Computed values

Crystal & System & Functional & Remark & Result \\
\hline
ZrO2, polar orthorhombic phase (Pca21) & (001)-oriented film, +1% biaxial strain & LDA & not checked against measurements & εr^S (static, mean) 25.5; out-of-plane static dielectric constant at fixed strain 26.1; average high-frequency dielectric constant ε∞ 5.51; static relative permittivity εr along the long axis a at constant strain 22.0; static dielectric tensor component ε22 at constant strain 28.4; static dielectric tensor component ε33 at fixed strain, with 3 along the polar axis c 26.1 \\
gadolinium and cerium co-doped monoclinic Hf0.5Zr0.5O2 (P21/c) on 12.5% and 6.25% of cation sites respectively, with 3.12% of O sites vacant for charge compensation & fully relaxed, single Hf13Zr13Gd4Ce2O62 SQS & PBEsol & - & εr^S (static, mean) 20.3; smallest principal value of εr^S (static) 17.9; intermediate principal static dielectric constant (strain-clamped) 20.7; largest principal static relative permittivity ε^S 22.2 \\
Al/Nb co-doped tetragonal HfO2 (P42/nmc) with 3.12% Al and 3.12% Nb on the cation sites & fully relaxed, single Hf30AlNbO64 SQS & PBEsol & the same calculation in r2SCAN+rVV10 missed its lab check; the tetragonal cell is distorted, and is tetragonal only on average; the cell is held, and may deform if free; functionals disagree widely & εr^S (static, mean) 30.2; smallest principal value of εr^S (static) 18.7; intermediate principal static dielectric constant (strain-clamped) 24.9; largest principal static relative permittivity ε^S 47.2 \\
rutile TiO2 with 1 Ti replaced by Be and 2 by Ta in a supercell of 8 formula units & energetically preferred among the configurations studied, no residual stress, space group No. 8 (Cm), a ≤ b (ideal rutile host axes), monodomain at 0 K with strain held fixed & r2SCAN+rVV10 with PBEsol's Born charges and ε∞ & this method missed its lab check; the rutile cell is partly reconstructed; the cell is polar, so this may be a frozen ferroelectric's response; undoped rutile TiO2 comes out much too soft & average total (electronic + ionic) dielectric constant 70.1; static relative permittivity along the a axis 56.9; εb(0) 98.8; static permittivity εc 54.5 \\
perovskite-type SrTiO3 incorporating 1 In on the Ti sublattice and 1 H in the interstices per 4 formula units & minimum-energy configuration among those sampled, fully optimized, P1 symmetry, a ≤ b ≤ c in pseudocubic notation, monodomain, clamped-cell response at 0 K & PBEsol & the same calculation in r2SCAN+rVV10 missed its lab check; a very soft mode makes the permittivity uncertain along one axis; functionals disagree over twofold along one direction; the cell is polar, so this may be a frozen ferroelectric's response; omits the quantum motion that keeps real SrTiO3 non-polar & average total (electronic + ionic) dielectric constant 138; static relative permittivity along the a axis 64.1; εb(0) 327; static permittivity εc 23.6 \\
polar orthorhombic (Pca21) Hf0.5Zr0.5O2 with Lu on 6.25% of the cation sites and compensating vacancies on 1.56% of the O sites & (111) film at +2% biaxial strain, one quasi-random Hf15Zr15Lu2O63 cell & r2SCAN+rVV10 & not checked against measurements & εr^S (static, mean) 25.7; out-of-plane static dielectric constant at fixed strain 24.1; average high-frequency dielectric constant ε∞ 4.81; static relative permittivity εr along the long axis a at constant strain 21.0; static dielectric tensor component ε22 at constant strain 26.9; static dielectric tensor component ε33 at fixed strain, with 3 along the polar axis c 29.1 \\
polar Pca2₁ phase of ZrO2 with 12.5 cat.% Bi and compensating vacancies on 3.12% of O sites & fully relaxed, single Zr28Bi4O62 SQS & LDA & - & εr^S (static, mean) 27.6; static relative permittivity εr along the long axis a at constant strain 23.4; static dielectric tensor component ε22 at constant strain 28.3; static dielectric tensor component ε33 at fixed strain, with 3 along the polar axis c 30.9 \\
rutile TiO2 supercell (8 formula units) with 1 B substituting for Ti and 1 F for O & lowest-energy ordering found, stress-free lattice, symmetry P1, ideal rutile axes chosen so that a ≤ b, single domain, mechanically clamped response at 0 K & PBEsol & the same calculation in r2SCAN+rVV10 missed its lab check; the cell is polar, so this may be a frozen ferroelectric's response; undoped rutile TiO2 comes out much too soft & average total (electronic + ionic) dielectric constant 89.8; static relative permittivity along the a axis 91.8; εb(0) 97.1; static permittivity εc 80.4 \\
perovskite-type SrTiO3 with 2 N and 1 vacancy, both on the O sublattice, per 8 formula units & minimum-energy configuration among those sampled, fully optimized, P1 symmetry, a ≤ b ≤ c in pseudocubic notation, monodomain, clamped-cell response at 0 K & LDA & the same calculation in r2SCAN+rVV10 missed its lab check; functionals disagree on whether it's polar; the cell is polar, so this may be a frozen ferroelectric's response; omits the quantum motion that keeps real SrTiO3 non-polar & average total (electronic + ionic) dielectric constant 151; static relative permittivity along the a axis 123; εb(0) 193; static permittivity εc 136 \\
ytterbium-doped tetragonal ZrO2 (space group P42/nmc) with Yb on 18.8% of its cation sites and compensating vacancies on 4.69% of its O sites & fully relaxed, single Zr26Yb6O61 SQS & HSE06 & the same calculation in r2SCAN+rVV10 missed its lab check; the tetragonal cell is distorted, and is tetragonal only on average; nearer to cubic than to tetragonal & εr^S (static, mean) 29.2; smallest principal value of εr^S (static) 27.1; intermediate principal static dielectric constant (strain-clamped) 29.1; largest principal static relative permittivity ε^S 31.5 \\
TiO2:Ga (rutile, 2 Ga_Ti + 1 V_O in 8 f.u.) & lowest-energy arrangement considered, 0% biaxial epitaxial strain, (001) film, space group Cm, ideal rutile axes ordered a ≤ b, single-domain state at 0 K with strain held fixed & LDA & the same calculation in r2SCAN+rVV10 missed its lab check; functionals disagree on whether it's polar; undoped rutile TiO2 comes out much too soft & average total (electronic + ionic) dielectric constant 103; static relative permittivity along the film normal 52.8; static relative permittivity along the a axis 128; εb(0) 128; static permittivity εc 52.9 \\
barium-doped tetragonal Hf0.5Zr0.5O2 (space group P42/nmc) with Ba on 3.12% of its cation sites and compensating vacancies on 1.56% of its O sites & coherent with the (001) plane of the polar phase at 0% biaxial strain, in its own most stable orientation, one SQS supercell (Zr16Hf15BaO63) & PBEsol & the same calculation in r2SCAN+rVV10 missed its lab check; the tetragonal cell is distorted, and is tetragonal only on average & εr^S (static, mean) 35.4; strain-clamped static relative permittivity normal to the film, fourfold axis perpendicular to the film normal 36.8; smallest principal value of εr^S (static) 31.9; intermediate principal static dielectric constant (strain-clamped) 36.7; largest principal static relative permittivity ε^S 37.6 \\
polar orthorhombic (Pca21) Hf0.5Zr0.5O2 with Y on 6.25% of the cation sites and F on 3.12% of the anion sites & stress-free, one quasi-random Hf15Zr15Y2O62F2 cell & PBEsol & - & εr^S (static, mean) 23.7; static relative permittivity εr along the long axis a at constant strain 20.8; static dielectric tensor component ε22 at constant strain 25.7; static dielectric tensor component ε33 at fixed strain, with 3 along the polar axis c 24.6 \\
(111) SrTiO3/SrZrO3 perovskite SL & 2 and 2 cation planes in turn, stress-free, space group Pc, pseudocubic axes a ≤ b ≤ c, single domain at 0 K and fixed strain & LDA & the same calculation in r2SCAN+rVV10 missed its lab check; omits the quantum motion that keeps real SrTiO3 non-polar & average total (electronic + ionic) dielectric constant 94.4; out-of-plane static dielectric constant 70.8; static relative permittivity along the a axis 92.8; εb(0) 95.1; static permittivity εc 95.1 \\
perovskite SrHfO3 & (110) film at -2% biaxial strain, space group Pnma, pseudocubic axes a ≤ b, single domain at 0 K and fixed strain & PBEsol & not checked against measurements & average total (electronic + ionic) dielectric constant 25.7; static relative permittivity along the film normal 29.8; static relative permittivity along the a axis 27.0; εb(0) 27.0; static permittivity εc 23.1 \\
P21/c Hf0.5Zr0.5O2 with 9.38% of the cations replaced by Ti & fully relaxed, single Zr15Hf14Ti3O64 SQS & r2SCAN+rVV10 & - & εr^S (static, mean) 20.2; smallest principal value of εr^S (static) 16.0; intermediate principal static dielectric constant (strain-clamped) 21.3; largest principal static relative permittivity ε^S 23.4 \\